First-principles data

Within DFT (r2SCAN), interstitial Cu in α-Al2O3 (space group R-3c) (charge +1) (remark: such values missed their lab check) is found to have an initial-state O 1s core-level shift (CLS) in binding energy vs. pristine bulk, mean over 6 atoms 2.1 Å from the defect centre of 0.80 eV and an O 1s initial-state CLS (binding-energy scale, perfect-crystal reference) of one atom at a distance of 3.3 Å from the defect centre of 0.46 eV.
Within DFT (r2SCAN), Ag_Si in α-quartz SiO2 (in the q = -1 charge state) (remark: such values missed their lab check) is found to have an initial-state O 1s core-level shift (CLS) in binding energy vs. pristine bulk, mean over 4 atoms 2.0 Å from the defect centre of -1.61 eV, an initial-state O 1s core-level shift (CLS) in binding energy vs. pristine bulk, mean over 2 atoms 3.5 Å from the defect centre of -0.88 eV, an initial-state O 1s core-level shift (CLS) in binding energy vs. pristine bulk, mean over 2 atoms 3.6 Å from the defect centre of -0.84 eV, an initial-state O 1s core-level shift (CLS) in binding energy vs. pristine bulk, mean over 2 atoms 3.9 Å from the defect centre of -0.78 eV and an O 1s initial-state CLS (binding-energy scale, perfect-crystal reference) of one atom at a distance of 4.0 Å from the defect centre of -0.88 eV.